First-principles data

With DD-PBE0 on HSE06 geometries, we obtain for a complex of a F substitutional on O and a H interstitial in monoclinic zirconium oxide in P2₁/c (charge +1, spin 1/2, on the O site with 3 Zr at a mean 2.09 Å, about C1 symmetry, nucleus: Zr with 7 O at 2.07 to 2.31 Å, 3.31 Å from the atom with the most spin) (remark: not checked against measurements; this charge is never the stable one) a ⁹¹Zr quadrupole coupling constant C_Q of -21.6 MHz.